Formula & Space group & Theory & Remark & Result \\
\hline
Sc2AgGa & Fm-3m, no. 225 & DFT (LDA) & - & lowest zone-centre optic mode frequency (negative when imaginary) 87.25 cm^-1 \\
VSnS3Se & Pm, no. 6 & MS0 & doubtful: it includes the strain energy of another functional's geometry & E_form -0.57 eV per atom \\
Sc2BiSbSe4Te2 & Cm, no. 8 & DFT (LDA) & doubtful: it includes the strain energy of another functional's geometry & E_form -0.91 eV per atom \\
W8Al3B & P422 & DFT-HSE06 & - & N(E) within ~0.4 eV of E_F 0.449 states/eV per atom; Voigt–Reuss–Hill shear modulus 133.0 GPa; VRH-averaged elastic modulus E 343.1 GPa; Γ-point frequency of the computational cell's topmost phonon branch 579.0 cm^-1; mixing energy relative to W2B and W2Al in the I4/mcm structure 44.21 meV atom⁻¹; Hill-averaged Poisson ratio 0.290 \\
Rb4TlBr5 & I4, no. 79 & DFT-r2SCAN & - & Voigt–Reuss–Hill shear modulus 6.96 GPa; VRH-averaged elastic modulus E 18.09 GPa; elastic tensor component C11 32.02 GPa; elastic tensor component C12 8.81 GPa; elastic tensor component C13 4.33 GPa; elastic tensor component C33 36.38 GPa \\
Mg4Zn4S7Se & P3m1, no. 156 & DFT-HSE06 & - & calculated E_g^dir 3.162 eV \\
NaLiCdO2 & P3m1, no. 156 & DFT-r2SCAN & - & mean atomic volume 12.4 Å3/atom \\
La2Ni3PdAs4 & C222, no. 21 & optB88-vdW & doubtful: it includes the strain energy of another functional's geometry & mixing energy relative to LaNi2As2 and LaPd2As2 in the I4/mmm structure 15.74 meV atom⁻¹ \\
Y2CuZnAs2O2 & P-4m2, no. 115 & vdW-DF3-opt2 & - & N(E) within ~0.2 eV of E_F 0.191 states/eV per atom \\
Sn2Ge3SeTe4 & R3m & r²SCAN+rVV10 & - & lowest zone-centre optic mode frequency (negative when imaginary) 34.05 cm^-1 \\
Sc2MoZn & P4/mmm, no. 123 & optB86b-vdW & doubtful: it includes the strain energy of another functional's geometry & E_form -0.07 eV per atom \\
Ir3Al5 & P2/m, no. 10 & DFT-HSE06 & - & E_form -0.70 eV per atom \\